Computed values

Crystal, Space group, Case, Functional, Remark, Result, measured
C6Al2Cl10N2S4, P-1, at 1.5 GPa, LDA, -, hole mass (harmonic mean over directions) 2.538 m_e, -
Sn₂Ga₄Ca₃, #12, -, PET-OMat-S (machine-learned potential), -, formation energy -0.47 eV per atom, -
AuCs₅O₂Te, #123, -, B1WC, -, onset of strong absorption (10 per μm) 3.599 eV; reflectance at 589 nm 10.26 %; refractive index at 589 nm 1.942; extinction coefficient at 589 nm 0.000; refractive index at 193 nm 1.734; extinction coefficient at 193 nm 1.177, -
SrTe₃, #113, -, PBEsol, without LO-TO splitting, highest zone-center phonon 156 cm⁻¹, -
Mn3Si, Fm-3m, "+1% uniaxial strain along [111], other dimensions held", PBEsol, doubtful, "orbital moment of the most magnetic element 0.012 μB; energy relative to the unstrained cell 1.188 meV/atom; uniaxial stress, positive in tension 4.017 GPa", -
MnCu4S5, I-4, -2% biaxial strain in the (001) plane, MACE-MPA-0 (machine-learned potential), -, volume 17.8 Å³ per atom, -
ScZr4TiGe4, P4/m, -, HISS+SOC, -, volume 18.7 Å³ per atom, -
tetragonal triuranium silicide, -, +1.6% biaxial strain in the (100) plane, r2SCAN, -, lattice constant c 8.672 Å; density 15.92 g/cm³; mean distance to the nearest neighbour 2.874 Å; shortest distance from U to its first shell of neighbours 2.849 Å; longest distance from U to its first shell of neighbours 3.218 Å; strain normal to the (100) plane -0.903 %, "unstrained U3Si (U3Si type, body-centered tetragonal, I4/mcm): a = 6.029, c = 8.697 Å; unstrained U3Si (ε, body-centred tetragonal, I4/mcm): density 15.58 g/cm³ (theoretical density)"
Hf₃C₂N, #164, -, PBEsol+D3(BJ)-ATM, -, volume 11.8 Å³ per atom, -
Cu₄Zr₆ScY, #38, -, r2SCAN, -, volume 19.9 Å³ per atom, -
SnS2, R-3m, -2.4% uniaxial strain along [1-100], B1WC, -, calculated band gap 2.02 eV, "unstrained SnS2 (CdI2 type, berndtite, P-3m1): band gap 2.2 eV"
La₂SiO₂, #139, -, MACE-MPA-0 (machine-learned potential), -, elastic constant C11 123.6 GPa; elastic constant C12 50.05 GPa; elastic constant C13 28.15 GPa; elastic constant C33 65.93 GPa; elastic constant C44 -7.81 GPa, -
FeCoPt4Ni4, P4mm, -, optB88-vdW, -, magnetic moment 0.86 μB per atom, -
Pd₂Co₃Fe₃, #69, -, EAM (force field), -, bulk modulus 162 GPa, -
AuS2Cl, C2221, -0.5% uniaxial strain along [100], HSE06+D3, -, lattice constant a 8.172 Å; lattice constant b 10.95 Å; lattice constant c 4.501 Å; density 4.892 g/cm³; mean distance to the nearest neighbour 2.154 Å; shortest distance from Au to its first shell of neighbours 2.333 Å, -
Bi₃Ca₇O₂, #139, +0.8% biaxial strain in the (001) plane, r2SCAN, -, strain normal to the (001) plane -1.168 %, -
ZnMgSSe, #160, -1% biaxial strain in the (10-10) plane, AM05, -, "energy relative to the unstrained cell 1.332 meV/atom; mean in-plane stress, positive in tension -0.935 GPa", -
PtLi₄O₄, #87, -, HSE06, doubtful: it relaxed to a cell whose proportions differ from the given one's by over 8%, calculated smallest direct gap 1.135 eV; shear modulus (Hill average) 32.53 GPa; Young's modulus (Hill average) 84.12 GPa; elastic constant C11 87.03 GPa; elastic constant C12 42.92 GPa; elastic constant C13 62.91 GPa, -
CsOsF6, R-3m, -, r²SCAN+SOC, -, "largest spin moment on one atom 2.218 μB; largest orbital moment on one atom, in size 0.105 μB", -
CuCo₃WTa, #160, -, HSE06, -, magnetic moment 1.27 μB per atom, -
MoLuN₂, #166, -, PET-OMAD-S (machine-learned potential), -, elastic constant C44 191.6 GPa; Poisson's ratio (Hill average) 0.231; longitudinal speed of sound in a polycrystal 6.226 km/s; transverse speed of sound in a polycrystal 3.681 km/s; elastic Debye temperature 547.4 K, -
Cd4MgBeSe4Te2, Pmm2, at 3 GPa, mTASK, -, calculated smallest direct gap 2.503 eV, -
CuGdMg₂, #139, -, HSE12s, -, volume 21.6 Å³ per atom, -
GdRbTe₂, #166, on the lattice of RbCeTe2, HSE06, -, magnetic moment 1.75 μB per atom, -